First-principles data

a search for hops corrected in HSE06 (with a learned potential, which alone relaxed some or all structures) predicts that anatase titania [I41/amd, tetragonal] (ion: H, by: interstitial, directions: 3) has a migration barrier for interstitial H in all three directions, by HSE06 of 1.18 eV.
a search for hops corrected in HSE06 (with a learned potential, which alone relaxed some or all structures) gives barium iron tantalate (Ba2FeTaO6) [Fm-3m, cubic] (ion: H, by: interstitial, directions: 3) a migration barrier for interstitial H in all three directions, by HSE06 of 0.67 eV.
a search for hops corrected in HSE06 (with a learned potential, which alone relaxed some or all structures) predicts that Sr2ScNbO6 [P21/c] has a migration barrier for interstitial H in all three directions, by HSE06 of 0.43 eV.
a search for hops corrected in HSE06 (with a learned potential, which alone relaxed some or all structures) predicts that scheelite gadolinium orthoarsenate (ion: H, by: interstitial, directions: 3) has a migration barrier for interstitial H in all three directions, by HSE06 of 0.46 eV.
a search for hops corrected in HSE06 (with a learned potential, which alone relaxed some or all structures) gives ReDyNa2O6 [P21/c, monoclinic] (ion: H, by: interstitial, directions: 3) a migration barrier for interstitial H in all three directions, by HSE06 of 0.50 eV.
a search for hops corrected in HSE06 (with a learned potential, which alone relaxed some or all structures) predicts that ReDyK2O6 [Fm-3m, cubic] (ion: H, by: interstitial, directions: 3) (remark: here with no correction for the supercell's size) has a migration barrier for interstitial H in all three directions, by HSE06 of 0.82 eV.
HSE06 (on a learned potential's structures, which DFT didn't relax again where its forces were small, with any size correction from that potential's own relaxations, and in HSE06's lattice) gives columbite-type stannic oxide (ion: H, by: interstitial, directions: 3) a migration barrier for interstitial H in all three directions, by HSE06 of 1.39 eV.
a search for hops corrected in HSE06 (with a learned potential, which alone relaxed some or all structures) gives GeSi2O6 [C2/c, monoclinic] (ion: H, by: interstitial, directions: 3) (remark: here with no correction for the supercell's size) a migration barrier for interstitial H in all three directions, by HSE06 of 0.93 eV.